Computed values

With transition-state theory on optB88-vdW//r2SCAN+rVV10, we obtain for bis(cyclopentadienyl)dimethylhafnium adsorbed on amorphous Si3N4 with 4.3 NH2 and 4.3 NH per nm² (1.16 nm² cell) (remark: not checked against measurements; one patch of a glass that a learned potential made; the slab has a lower form) an Arrhenius desorption activation energy of the intact molecule at 250 °C of 0.87 eV, a decadic logarithm of the molecular desorption rate constant in s⁻¹ at 150 °C of 7.3, a decadic logarithm of the molecular desorption rate constant in s⁻¹ at 250 °C of 9.3, a decadic logarithm of the molecular desorption rate constant in s⁻¹ at 350 °C of 10.6 and a decadic logarithm of the molecular desorption rate constant in s⁻¹ at 450 °C of 11.6. With transition-state theory on HSE06-D3(BJ)//r2SCAN+rVV10, we obtain for WCl5 adsorbed on a full inhibitor layer of acetic acid (bound by AcOH + OH* → C2H3O2* + H2O; 5.4 per nm²) on amorphous Al2O3 film surface with an areal OH density of 7.2/nm² (slab cell with a surface area of 1.11 nm²) (remark: not checked against measurements; one patch of a glass that a learned potential made; the reference layer relaxed to a lower form; the slab has a lower form; with estimated vibrations) an Arrhenius desorption activation energy of the intact molecule at 400 °C of 1.26 eV, a decadic logarithm of the molecular desorption rate constant in s⁻¹ at 250 °C of 5.9, a decadic logarithm of the molecular desorption rate constant in s⁻¹ at 400 °C of 8.7 and a decadic logarithm of the molecular desorption rate constant in s⁻¹ at 550 °C of 10.4.